Simulation summary

ZnO, magnesium-on-zinc substitution next to the zinc vacancy, charge -1, spin 1/2, about Cs symmetry, nucleus: Zn with 4 O at 1.96 to 1.98 Å, 3.55 Å from the atom with the most spin
functional: HSE06
remark: the isotropic part lacks core polarization
isotropic part of the zinc-67 hyperfine coupling: -1.75 MHz
⁶⁷Zn anisotropic hyperfine constant b (A∥ = a + 2b): -0.10 MHz

monoclinic InGaZnO4 (space group P2/m), zinc-on-indium antisite defect, Ga and Zn ordered in rows, charge 0, spin 1/2, on the In site with 6 O at a mean 2.19 Å, about C2h symmetry, nucleus: Zn with 4 O at 1.97 to 2.00 Å, 2.0 Å from the atom with the most spin, mean of 4 alike
functional: PBEsol on HSE06 geometries
remark: the isotropic part lacks core polarization
isotropic part of the zinc-67 hyperfine coupling: -6.80 MHz
⁶⁷Zn anisotropic hyperfine constant b (A∥ = a + 2b): 2.18 MHz